First-principles data

Formula, Symmetry, Method, Bulk modulus [GPa]
Ca2CuAuN, P4/mmm, SevenNet-l3i5 (machine-learned potential), 59
BaCdGa, P63/mmc, HSE, 30